DFT results

SrPdCuGe₂ (I4̄m2, #119) was studied in r2SCAN meta-GGA, where its plasma frequency along the a axis equals 5.2 eV and its plasma frequency ωp along c equals 6.2 eV.
Sc₄Ru₇Ge₆ (Im3̄m, #229) was studied in r2SCAN meta-GGA, where its Drude plasma energy equals 2.2 eV, its rms Fermi velocity √⟨v_F²⟩ equals 0.23 ×10⁶ m/s, its density of states at the Fermi level for both spins equals 0.54 per eV per atom, its λe-ph equals 0.37, its electron-phonon coupling parameter for transport equals 0.39 and its median phonon energy weighted by α_tr²F(ω)/ω equals 18 meV.